a-In-Ga-O (cation ratio In:Ga = 1:5), O atom (neighbours Ga at 1.83 Å (which has 3 O), Ga at 1.87 Å (4 O), In at 2.22 Å (5 O); 2.12 Å from the defect) at an O vacancy holding one H (charge +1; as H on metal; the missing O was bonded to 1 In and 2 Ga; nearest metals Ga at 1.6 Å, Ga at 2.0 Å, In at 2.5 Å, Ga at 3.3 Å and Ga at 3.6 Å) by r²SCAN (remark: such values missed their lab check; a learned potential made the glass) => ¹⁷O quadrupole coupling constant (C_Q) 6.47 MHz, η (EFG) 0.37